Simulation summary

Within r²SCAN+rVV10 shifted to the HSE06 gap, Cs₂GeH₄ (P2₁/m, no. 11) is found to have a refractive index for 589 nm light polarised parallel to the b-axis of 1.72, a refractive index at 589 nm in a direction 28° from the a axis of 1.74 and an index of refraction at 589 nm for light polarized 44° from the c-axis of 1.79.
C₆H₁₈N₄O₆ (P2₁/c, no. 14) was studied in r²SCAN+rVV10 shifted to the HSE06 gap, where its refractive index for 589 nm light polarised parallel to the b-axis equals 1.54, its refractive index at 589 nm for light polarized nearly perpendicular to the ab plane equals 1.59 and its refractive index at 589 nm in a direction 8° from the a axis equals 1.64.
Within r2SCAN, Al₄NiFe₃ (P4/mmm, no. 123) is found to have an ε2 at 0.5 eV excluding the intraband (Drude) term of 75, an ε2 at 0.75 eV excluding the intraband (Drude) term of 64, an ε2 at 1 eV excluding the intraband (Drude) term of 42, an ε2 at 1.25 eV excluding the intraband (Drude) term of 30, an ε2 at 1.5 eV excluding the intraband (Drude) term of 24 and an ε2 at 2 eV excluding the intraband (Drude) term of 20.
MoRa₂F₈ (C2/m, no. 12) was studied in r²SCAN+U, where its mean atoms-in-molecules (AIM) basin volume for Ra equals 28.7 Å³, its mean atoms-in-molecules (AIM) basin volume for Mo equals 10.7 Å³ and its mean atoms-in-molecules (AIM) basin volume for F equals 17.0 Å³.
Within r2SCAN, AgVZr₂N (P4/mmm, no. 123) is found to have a Vzz(Zr) of -12.2 ×10²¹ V/m², an asymmetry parameter of the electric field gradient at Zr of 0.15, an absolute value of eQV_zz/h at the zirconium nucleus of 52.1 MHz, a Zr NQR frequency ν_NQR (highest line) of 15.6 MHz, a Vzz(V) of -10.6 ×10²¹ V/m² and an asymmetry parameter of the electric field gradient at V of 0.00.
La7PCl12 (R-3) was studied in r²SCAN+rVV10, where its mean Bader charge on lanthanum atoms equals 1.68 e, its mean Bader charge on phosphorus atoms equals -2.29 e and its mean Bader charge on chlorine atoms equals -0.79 e.
ScY₁₂C₇ (R3̄, no. 148) was studied in r2SCAN, where its V/N equals 21.7 Å^3/atom.
Within r2SCAN, Al₂InY (P4/mmm, no. 123) is found to have a small-sphere absorption in water over the 400–700 nm range of 9.5 μm²/μm³ and a small-sphere absorption in water over the 700–1350 nm range of 4.6 μm²/μm³.